Simulation summary

When a (100)-oriented CoF3Na surface (Pnma, No. 62) (film thickness 5.6 Å) is calculated with r²SCAN+rVV10 (remark: not the ground state), the highest spin moment of any atom is 2.621 Bohr magnetons.
When a (001)-oriented CSiTi3 surface (Pnma, No. 62) (film thickness 17.6 Å) is calculated with N12, the computed energy band gap is 0.0 eV.
When a Cu substitutional on Pt (Cu(Pt)) (3-fold site) in Pt2S3 (R-3m, No. 166) (on 1 of 12 sublattice sites) is calculated with r²SCAN+rVV10+SOC, the density of states within about 0.4 eV of the Fermi energy is 0.240 states/eV per atom.
We ran r2SCAN on a neutral Lu monovacancy (V(Lu)) in ClH2LuO2 (P21/m, No. 11) (cell size N_atoms = 24) and found that its net magnetic moment of the simulation cell (spin only) is 3 Bohr magnetons and its highest spin moment of any atom is 1.037 Bohr magnetons.
We ran r2SCAN on Ge3Nb4W (C2/c, No. 15) (remark: doubtful: the average over energy may be far from the value at the Fermi level itself, and can even change the other way) and found that its density of states within about 0.4 eV of the Fermi energy is 0.520 states/eV per atom.
We ran r2SCAN on a (110)-oriented Pd3Pt5 surface (P4/mmm, No. 123) (film thickness 9.8 Å) and found that its surface energy is 2.0 J m⁻².
When a (11-20)-oriented ordered In0.25Al0.75P0.25As0.75 surface (P3m1, No. 156) (film thickness 6.1 Å) is calculated with r2SCAN, the surface energy is 0.7 J m⁻².
We ran PBEsol on a (10-10)-oriented AsBi2Te surface (R-3m, No. 166) (film thickness 3.9 Å) (remark: doubtful) and found that its density of states within about 0.2 eV of the Fermi energy is 0.480 states/eV per atom.
When the (010) surface of MgCd3S2Te2 (Cm) (4.3 Å film) is calculated with PBEsol, the surface energy is 0.3 J m⁻².
When a (010)-oriented CN3Nb2Ti2 surface (C2/m, No. 12) (film thickness 4.6 Å) is calculated with PBEsol, the density of states within about 0.2 eV of the Fermi energy is 0.571 states/eV per atom.
When a La substitutional on Y (La(Y)) (3-fold site) in PTeY2 (R3m, No. 160) (on 1 of 14 sublattice sites) is calculated with AM05 (remark: doubtful: it includes the strain energy of another functional's geometry), the substitutional energy is 0.2 eV.
We ran mBEEF on PPd4 (I41/a, No. 88) and found that its density of states within about 0.2 eV of the Fermi energy is 0.397 states/eV per atom.